Within DFT-HSE06, La3Mn2Sb3O14 (R-3m) is found to have a calculated electronic band gap of 2.45 eV.
Within DFT-r2SCAN, KSrAs (potassium strontium arsenide) (Pnma) is found to have a r2SCAN band gap without spin-orbit coupling of 1.78 eV.
Within DFT-r2SCAN, intermetallic IrPd2Ga2 (Cmmm) is found to have a N(EF) with SOC of 0.16 per eV per atom.
Y6Ga2O (yttrium gallium oxide) (P2_1/c) was studied in DFT-r2SCAN, where its average Bader charge of Y equals 1.15 e, its average Bader charge of Ga equals -2.67 e and its average Bader charge of O equals -1.57 e.
Within DFT-HSE06, MgTcF6 (magnesium technetium fluoride) (P-31c) is found to have a calculated electronic band gap of 4.48 eV.
Within DFT-r2SCAN, intermetallic In7Sn2 (P-31m) is found to have an average Bader charge of In of 0.03 e and an average Bader charge of Sn of -0.11 e.
intermetallic SrMg2In (P4/nmm) was studied in DFT-r2SCAN, where its formation energy equals -0.24 eV per atom.
Within r²SCAN+rVV10, AgCN (R3m) is found to have a silver electric field gradient (Vzz) of -28.4 ×10²¹ V/m², an EFG asymmetry parameter η at the Ag site of 0.00, a carbon electric field gradient (Vzz) of -6.13 ×10²¹ V/m², an EFG asymmetry parameter η at the C site of 0.00, a nitrogen electric field gradient (Vzz) of -5.38 ×10²¹ V/m² and an EFG asymmetry parameter η at the N site of 0.00.